According to PET-OMat-S (machine-learned potential), Ni₅Fe₃ [Pmm2] has a V/N of 11.1 A^3/atom.
According to PBE+D3(BJ), CuSnO2 [P4mm] has a V/N of 15.1 A^3/atom.